Calculated properties

[ωB97M-V//r2SCAN+rVV10] Si(100)-(2×1) passivated with one F per dimer atom (two per dimer), etch step (*Si)2GeF2 + HF(g) → (*Si)GeF3 + *SiH (HF breaking the Ge-Si back bond; once the site has reacted with 1 F2; Ge in place of the reacting Si atom), 1.18 nm² cell (remark: r2SCAN+rVV10 missed its lab check on barriers): activation barrier (from the adsorbed state) = 2.09 eV, transition-state energy (relative to the separated reactants) = 1.70 eV, reverse barrier = 2.00 eV, overall barrier (largest rise from any state to a later one) = 2.09 eV
[HSE06-D3(BJ)//r2SCAN+rVV10] hydroxylated monoclinic HfO2(-111), with 2.3 terminal OH and 2.3 bridging OH per nm², reaction O-H* + (O)2Hf(NEtMe)2* → (O)3Hf(NEtMe)* + HNEtMe (later ligand exchange; following O-H* + Hf(NEtMe)4 → O-Hf(NEtMe)3* + HNEtMe and then O-H* + O-Hf(NEtMe)3* → (O)2Hf(NEtMe)2* + HNEtMe; the grafted Hf is bonded to three O of the surface), 1.31 nm² cell (remark: r2SCAN+rVV10 missed its lab check on barriers; a lower path may exist): activation barrier = 1.21 eV, reverse barrier (from the adsorbed products) = 0.46 eV, overall barrier (largest rise from any state to a later one, desorption included) = 2.59 eV
[HSE06-D3(BJ)//r2SCAN+rVV10 with a ωB97M-V cluster correction] (0001) face of beta-Si3N4 carrying 6.0 NH2 and 6.0 NH groups per square nanometer, etch step (*N)2(*NH)SiH + HF(g) → (*N)2(*NH)SiF + H2(g) (HF replacing H), 1.50 nm² cell (remark: r2SCAN+rVV10 missed its lab check on barriers): activation barrier (from the adsorbed state) = 1.66 eV, transition-state energy (relative to the separated reactants) = 1.17 eV, reverse barrier (from the adsorbed products) = 2.78 eV
[rev-vdW-DF2//r2SCAN+rVV10] NH2/OH/NH-terminated amorphous Si2N2O (1.7, 3.4 and 3.4 groups/nm², respectively), reaction PH3 → PH2* + H* (with the H going to the surface's N or O, opening one of the surface's Si-N bonds), 1.18 nm² cell (remark: r2SCAN+rVV10 missed its lab check on barriers; its edge-sharing tetrahedra may be unusually reactive; one patch of a glass that a learned potential made; the slab has a lower form): activation barrier (from the adsorbed state) = 1.77 eV, transition-state energy (relative to the separated reactants) = 1.46 eV
[r2SCAN+rVV10] hydroxylated rutile SnO2(110) at terminal and bridging OH coverages of 4.7 and 4.7 per nm², reaction O-H* + InCl3 → O-InCl2* + HCl (first ligand exchange), 1.29 nm² cell (remark: this method missed its lab check on barriers; other bonds change too; sensitive to the slab's thickness): activation barrier (from the adsorbed state) = 1.08 eV, transition-state energy (relative to the separated reactants) = -0.77 eV, reverse barrier (from the adsorbed products) = 0.06 eV, overall barrier (largest rise from any state to a later one, desorption included) = 1.30 eV
[rev-vdW-DF2//r2SCAN+rVV10] alpha-cristobalite SiO2 (101) surface, single silanol coverage 4.9 /nm², reaction O-InMe2* + O3 → O-InMe(CH2-OOOH)* (oxidant's insertion; following O-H* + InMe3 → O-InMe2* + CH4; the grafted In is bonded to one O and one OH of the surface), 1.63 nm² cell (remark: not checked against measurements; an electron probably moves on adsorption; one determinant describes ozone poorly; the surface has already gained unpaired spins): activation barrier (from the adsorbed state) = 0.84 eV, overall barrier (largest rise from any state to a later one) = 0.84 eV
[rev-vdW-DF2//r2SCAN+rVV10] clean 2×1-reconstructed Si(001) surface with one Sb impurity just beneath the reaction site, reaction SiH4(g) → SiH3* + H* (dissociative adsorption) at the two atoms of one dimer (bare Si and bare Si), 2.36 nm² cell (remark: r2SCAN+rVV10 missed its lab check on barriers; a barrierless path may exist; its electronic state is in doubt): activation barrier (from the adsorbed state) = 0.41 eV, transition-state energy (relative to the separated reactants) = 0.09 eV, reverse barrier = 1.88 eV, overall barrier (largest rise from any state to a later one) = 0.41 eV
[HSE06-D3(BJ)//r2SCAN+rVV10] unpassivated InP(110) surface, etch step *InF + F2(g) → *InF-F + F (on 1 P) (F2 splitting its F-F bond; once the site has reacted with 1 F2), 1.47 nm² cell (remark: not checked against measurements; a barrierless path may exist; a higher saddle may lie on the way; a lower path may exist; the saddle covers only a later part of the step): activation barrier (from the start of the path) = 0.17 eV, transition-state energy (relative to the separated reactants) = -5.68 eV